First-principles data

At the rev-vdW-DF2//r²SCAN+rVV10 level, the reaction 1/2 Br2(g) → Br(surface) on Br-adsorbed Rh(100) (θ = 7.0 Br/nm², initially adsorbate-free surface) (A = 1.15 nm² per surface cell) (remark: r2SCAN+rVV10 missed its lab check; its electronic state is in doubt; r2SCAN+rVV10's magnetism here may be an artefact) shows an average ΔE of reaction over the coverage range from zero to the present coverage of -2.08 eV and an average ΔE of reaction over the coverage range from 3.5 per nm² to the present coverage of -1.74 eV.
According to rev-vdW-DF2//r²SCAN+rVV10, the reaction 1/2 Br2(g) → Br(surface) on Br-adsorbed Mo(100) (θ = 7.6 Br/nm², initially adsorbate-free surface) (A = 0.79 nm² per surface cell) (remark: r2SCAN+rVV10 missed its lab check; r2SCAN+rVV10's magnetism here may be an artefact) has an average ΔE of reaction over the coverage range from zero to the present coverage of -2.77 eV and an average ΔE of reaction over the coverage range from 5.1 per nm² to the present coverage of -2.41 eV.
At the rev-vdW-DF2//r²SCAN+rVV10 level, the reaction N(g) → N(surface) on N-adsorbed Nb(110) (θ = 19.6 N/nm², initially adsorbate-free surface) (A = 0.92 nm² per surface cell) (remark: r2SCAN+rVV10 missed its lab check) shows an average ΔE of reaction over the coverage range from zero to the present coverage of -7.64 eV.
At the RPBE//r²SCAN+rVV10 level, the reaction 1/2 O2(g) → O(surface) on 4H-SiC(000-1), with one H on each top C atom, after adsorbing 1.0 O per nm² (0.98 nm² cell) (remark: r2SCAN+rVV10 missed its lab check on metals; a rebuilt layer, which a real surface needn't reach; on the hexagonally stacked one of this polytype's two terraces) shows an average ΔE of reaction over the coverage range from zero to the present coverage of -1.55 eV.
According to RPBE//r²SCAN+rVV10, the reaction 1/2 Cl2(g) → Cl(surface) on Cl-adsorbed Ru(10-10) (θ = 1.1 Cl/nm², initially adsorbate-free surface) (A = 0.92 nm² per surface cell) (remark: r2SCAN+rVV10 missed its lab check; its electronic state is in doubt; r2SCAN+rVV10's magnetism here may be an artefact) has an average ΔE of reaction over the coverage range from zero to the present coverage of -2.22 eV.
At the rev-vdW-DF2//r²SCAN+rVV10 level, the reaction O(surface) + H2S(g) → S(surface) + H2O(g) on initially bare rutile GeO2(110), after replacing 8.4 O per nm² by S (A = 1.07 nm² per surface cell) (remark: not checked against measurements; a rebuilt layer, which a real surface needn't reach; sensitive to the slab's thickness) shows an average ΔE of reaction over the coverage range from zero to the present coverage of 0.06 eV and an average ΔE of reaction over the coverage range from 5.6 per nm² to the present coverage of 0.24 eV.
According to HSE06//r²SCAN+rVV10, the reaction H(g) → H(surface) on initially bare GaAs(110), after adsorbing 3.0 H per nm² (1.35 nm² cell) (remark: r2SCAN+rVV10 missed its lab check on metals) has an average ΔE of reaction over the coverage range from zero to the present coverage of -2.36 eV.
At the (RPA+rSE)@PBEsol//r²SCAN+rVV10 level, the reaction OH(surface) + HCl(g) → Cl(surface) + H2O(g) on Ge(100)-(2×1), with one OH and one H on each dimer, and every OH on the same side of the row, after replacing 0.8 OH per nm² by Cl (1.28 nm² cell) (remark: r2SCAN+rVV10 missed its lab check on metals) shows an average ΔE of reaction over the coverage range from zero to the present coverage of -0.53 eV.